Computed values

DD-PBE0 on HSE06 geometries gives Si on Hf's site next to Ti on Hf's site in HfO2 (space group Pca21) (charge +1, spin 1/2, about C1 symmetry, nucleus: Hf with 7 O at 2.00 to 2.47 Å, 2.47 Å from the atom with the most spin) (remark: a lower, rearranged state exists; the electron may be partly the host's own; the isotropic part lacks core polarization) a Hf-177 isotropic HFCC of -4.89 MHz and a dipolar ¹⁷⁷Hf hyperfine coupling constant T (A∥ = a_iso + 2T) of -0.10 MHz.